Calculated properties

| Crystal | Case | Theory | Remark | Result |
|---|---|---|---|---|
| third transition state in the aqueous cleavage of the Si-N bond of Si(NH2)(OH)2-NHSiH3 (a cluster model of silicon nitride) by HF2⁻ with NH4⁺ | 3 further explicit waters, etchant at 1 mol/L, its parts already together, associative path; at this point: H transfer | B3LYP-D4/C-PCM | - | length of the Si–N bond to the leaving group 1.988 angstrom; imaginary frequency magnitude 722 cm⁻¹ |
| an O vacancy with added NH near the interface of amorphous Al2O3 on amorphous In3GaZn2O8 | 0.4 Å into the amorphous In3GaZn2O8 from interface 1 | DFT (r2SCAN) | one site in one model; a metastable level in HSE06; the glass itself may hold the carrier; its depth differs with its charge; the same calculation in HSE06 missed its lab check | Fermi level above the amorphous In3GaZn2O8 VBM at which charge states +2 and +1 have equal formation energy 0.89 eV |
| α-cristobalite SiO2(101) at a hydroxyl coverage of 4.9 nm⁻² (one OH per silanol Si) | reaction O-GaMe2* + MeNH2 → O-GaMe(NHMe)* + CH4 (co-reactant's ligand exchange; following O-H* + GaMe3 → O-GaMe2* + CH4; the grafted Ga is bonded to one O and one OH of the surface), 1.63 nm² supercell | HSE06-D3(BJ)//r2SCAN+rVV10 | not checked against measurements; includes a rearrangement of the surface | E(pre-reaction complex) − E(surface) − E(gas-phase reactant) -1.22 eV |
| Al(N(CH3)2)2Cl adsorbed on Al/Cu-terminated η2-CuAl(001) (axes b < c < a) | - | optB88-vdW//rev-vdW-DF2 | the same calculation in rev-vdW-DF2 missed its lab check | adsorption energy E_ads (negative = bound) -3.40 eV; E_f [Al(s)/CH4(g)/NH3(g)/HCl(g)/H2(g) references] -1.54 eV |